Computed values

CsGaPH in P3m1 / HSE06 / calculated minimum direct band gap: 2.317 eV
tetragonal Mg2 N2 Zn1 in I4/mmm, at a pressure of 4 GPa / HSE06 / calculated minimum direct band gap: 1.331 eV
Ba3Ca5Cd2 in P1 / HISS / calculated VBM–CBM gap: 0.00 eV
monoclinic Hf1 S3 in P21/m / DD-PBE0 / calculated VBM–CBM gap: 1.90 eV; vs measured: optical gap = 2.8 eV (ZrSe3 type, optical absorption)